DFT results

## vanadium dioxide(R)
PBEsol results
density of electronic states g(E) within roughly 0.2 eV on either side of the Fermi level: 0.507 states/eV per atom
DOS spin polarization near E$_F$: 82.87 %
largest on-site spin moment: 1.015 μ_B

## Ba$_2$SbVO$_6$ (P4/mmm, #123), neutral interstitial hydrogen atom, 30-atom supercell, elemental reference states
PBE results
formation energy E$_f$: 0.54 eV

## ordered Sc$_{0.5}$In$_{0.5}$N (11$\bar{2}$0) surface (P3m1, #156), 7.1 Å thick film
HSEsol results
calculated band-gap energy: 2.33 eV

## NbSnS$_3$Se (P3m1, #156)
r2SCAN+rVV10 results
density of electronic states g(E) within roughly 0.4 eV on either side of the Fermi level: 0.303 states/eV per atom

## rubidium trisulfide (100) surface (Cmc2$_1$, #36), 3.8 Å thick film
HSE06@PBE results
ionization potential: 5.15 eV

## ordered In$_{0.25}$Al$_{0.75}$As (P$\bar{4}$3m, #215), germanium on the aluminum site, 1 out of 12
PBEsol results
remark: doubtful: it includes the strain energy of another functional's geometry
substitutional energy: 1.69 eV

## TaNiAl2 (I-4m2)
LDA results
B$_0$: 171 GPa

## ordered W$_{0.25}$Mo$_{0.75}$S$_2$ (Pmm2, #25), neutral tungsten-on-molybdenum antisite (site 1 of 3), 24-atom supercell, elemental reference states
rev-vdW-DF2 results
formation energy E$_f$: 0.19 eV

## WMo (Imma), (001) surface, 13.3 Å film
r2SCAN results
E$_{surf}$: 3.25 J m⁻²

## TiMoSi4 (F222), (110) surface, 6.1 Å film
PBE results
density of electronic states g(E) within roughly 0.2 eV on either side of the Fermi level: 0.617 states/eV per atom

## Mn3SnN (R-3m)
PBE results
density of electronic states g(E) within roughly 0.4 eV on either side of the Fermi level: 0.689 states/eV per atom
largest on-site spin moment: 2.304 μ_B
experiment: Mn3SnN (T1 tetragonal (c/a > 1)): ordered moment 3.5 μB (for Mn, Mn(III) site, approximate, preliminary data, neutron diffraction)

## WTiO$_4$ (010) surface (Cmmm, #65), 13.7 Å thick film
PBE results
remark: doubtful: it includes the strain energy of another functional's geometry
E$_{surf}$: 0.70 J m⁻²

## titanium dioxide (001) surface (Pnma, #62), 18.0 Å thick film
PBEsol+U results
remark: doubtful: it includes the strain energy of another functional's geometry
E$_{surf}$: 0.76 J m⁻²
experiment: TiO2 (rutile, P42/mnm): mean surface energy 2.2 J/m² (calorimetry)

## Mg$_4$Ge$_2$SnSiN$_8$ (P1, #1)
PET-OMAD-S (machine-learned potential) results
ΔH$_f$: -0.78 eV per atom

## ZrPtSiGe (Pmm2, #25)
LDA results
remark: doubtful: the cell and its end members may not have kept one structure
alloy formation enthalpy from the Pmma parent compounds ZrPtSi$_2$ and ZrPtGe$_2$: -0.710 meV/atom

## O1-CoO2 (P-3m1)
r2SCAN+D3(BJ) results
density of electronic states g(E) within roughly 0.2 eV on either side of the Fermi level: 0.666 states/eV per atom
mean Fermi velocity ⟨v$_F$⟩: 1.829 10⁵ m/s
DOS spin polarization near E$_F$: -94.70 %
largest on-site spin moment: 0.698 μ_B

## Ru$_2$Si (100) surface (Pnma, #62), 10.5 Å thick film
PBEsol results
density of electronic states g(E) within roughly 0.2 eV on either side of the Fermi level: 0.856 states/eV per atom

## MoSeTe (P6$_3$mc, #186), sheet, 2L
rev-vdW-DF2 results
remark: doubtful
ionization potential: 5.73 eV

## Sn2Pt2S7Se (Cm)
r2SCAN+D3(BJ) results
lattice parameter a: 13.17 Å
unit-cell edge length b: 3.617 Å
unit-cell parameter c: 12.47 Å
ρ: 5.938 g/cm3
average nearest-neighbor distance: 2.453 Å
angle between the a and c axes of the conventional cell: 118.8 deg

## InAlO$_3$ (10$\bar{1}$0) surface (P6$_3$/mmc, #194), 5.6 Å thick film
PBE0@PBE results
calculated minimum vertical band gap: 3.877 eV

## Pt$_5$AgCu$_3$Al$_3$ (P2/m, #10), neutral copper-on-aluminum antisite (next to 4 Cu and 8 Pt), 24-atom supercell, elemental reference states
PBEsol results
formation energy E$_f$: 1.71 eV

## manganese bismuth (10$\bar{1}$0) surface (P6$_3$/mmc, #194), 7.5 Å thick film
PBEsol results
WF: 4.37 eV

## YInTeSe (R3m), (11-20) surface, 6.3 Å film
LDA results
calculated band-gap energy: 1.12 eV

## ordered Cd$_{0.25}$Hg$_{0.75}$Se (P$\bar{4}$3m, #215)
HSE06 results
calculated band-gap energy: 0.18 eV

## SnSi5C6 (P3m1), neutral H interstitial, 48-atom cell
r2SCAN results
calculated maximum gap around the Fermi energy: 1.377 eV
calculated E$_{gap}$ (HOMO-LUMO): 0.000 eV

## Zr$_2$Ir (I4/mcm, #140), silver on the iridium site, 1 out of 8
PBEsol results
density of electronic states g(E) within roughly 0.4 eV on either side of the Fermi level: 1.166 states/eV per atom

## willemite-II silicon nitride (I$\bar{4}$3d, #220), aluminum on the silicon site, 1 out of 12
PBE+D3(BJ) results
net magnetic moment of the simulation cell (spin only): 1 μ_B
largest on-site spin moment: 0.102 μ_B

## FeF2 (P42/mnm), (001) surface, 5.6 Å film
PBEsol results
remark: not the ground state
E$_{surf}$: 0.46 J m⁻²

## tetragonal pentamolybdenum trisilicide (I4/mcm, #140), indium on the silicon site (next to 8 Mo and 2 Si), 8.33% In doping
PBEsol results
density of electronic states g(E) within roughly 0.4 eV on either side of the Fermi level: 0.616 states/eV per atom

## bismuth telluride (R$\bar{3}$m, #166), sheet, 1-layer
HSE06@PBE results
ionization potential: 5.61 eV
experiment: Bi2Te3 (R-3m): ionisation energy 5.3 eV (photoemission threshold)

## L12 Pt$_3$Cd (111) surface, 6.9 Å thick film
r2SCAN results
calculated band-gap energy: 0.00 eV

## InGa$_2$SbAs$_2$ (11$\bar{2}$0) surface (P3m1, #156), 8.6 Å thick film
HSE06 results
electron affinity: 3.72 eV